Computed values

Within DFT-r2SCAN, a free-standing 1.12 nm thick (111) film of RuAl (Pm-3m) (13 atomic layers, both faces Al-terminated, with 6.5 F atoms/nm² adsorbed in an ordered layer on the top face, 300 K, current along [10-1], by projection on atomic spheres) is found to have a fraction of the ballistic conductance carried by layer 12 from the top (Ru) of 16.8 % and a fraction of the ballistic conductance carried by layer 13 from the top (Al) of 1.9 %. A freestanding [100]-oriented nanowire, 2.03 nm in diameter, of titanium disilicide (Fddd, No. 70) (crystal axes chosen so that a < b < c, 111-atom Ti37Si74 wire unit cell, at 300 K, axial current, from atomic-sphere projections) was studied in DFT-r2SCAN, where its fraction of the ballistic conductance carried by undercoordinated atoms equals 58.0 %. A free-standing 2.96 nm thick (101) film of Pt2Si (I4/mmm) (27 atomic layers, both faces Pt-terminated and cut 0.82 Å above the next Si layer, 300 K, current along [010], by projection on atomic spheres) was studied in DFT-r2SCAN, where its fraction of the ballistic conductance carried by layer 13 from the top (Pt) equals 4.7 % and its fraction of the ballistic conductance carried by layer 14 from the top (Si) equals 1.0 %. A free-standing 2.9 nm thick (10-11) film of Ti (P63/mmc) (26 atomic layers, both faces Ti-terminated and cut 0.37 Å above the next layer, 300 K, current along [1-210], by projection on atomic spheres) was studied in DFT-r2SCAN (remark: magnetic here, unlike the bulk, perhaps spuriously; functionals differ widely on its moments), where its relative contribution of atomic layer 25 from the top to the ballistic conductance equals 4.1 % and its relative contribution of atomic layer 26 from the top to the ballistic conductance equals 3.1 %.